Computed values

rhombohedral ordered ZnTe0.25Se0.75 (11-20) (space group R3m)
functional: r2SCAN+rVV10
surface energy: 0.47 J/m2

monoclinic ordered ZnTe0.5S0.5 (space group Cm)
functional: r2SCAN+rVV10
bulk modulus: 64 GPa

AgSnON (space group Pmc21), (120) surface
functional: DFT (r2SCAN)
remark: may be polar
surface energy: 0.59 J/m2

monoclinic Mo1 N3 Na3 (space group Cc)
functional: hybrid DFT (HSE06)
volume: 15.1 Å³/atom

Ba3InN (space group Amm2)
functional: DFT (r2SCAN)
net magnetic moment: 0.00 μB/atom

S-phase MgCuAl2
functional: DFT (r2SCAN)
shear modulus: 54 GPa
Young's modulus: 135 GPa

tetragonal O1 Sc1 Ti1 (110) (space group P4/nmm)
functional: DFT (r2SCAN)
work function: 2.94 eV

orthorhombic ordered Hf0.5Ti0.5O2 (space group P21212)
functional: DFT (r2SCAN)
lattice thermal conductivity in its best direction at 300 K by the Boltzmann equation in r2SCAN: 6.32 W/(m K)